Relaxed structures from a DFT study of the gas-phase oxidative addition RuCl4 + NH3 → RuH(NH2)Cl4

They can include metastable forms and fragments. Learned potentials proposed many of the starting structures.

A free molecule (4 Cl, 3 H, 1 N and 1 Ru atoms, triplet), relaxed in ωB97X-D3(BJ):
9
pbc="F F F"
Ru -0.011 0.105 0.293
Cl 2.114 0.844 -0.039
Cl 0.296 -0.402 2.563
Cl -2.214 -0.461 0.256
Cl -0.439 1.887 1.905
H -0.443 1.347 -0.551
N 0.199 -0.926 -1.165
H 1.073 -0.948 -1.687
H -0.574 -1.447 -1.573
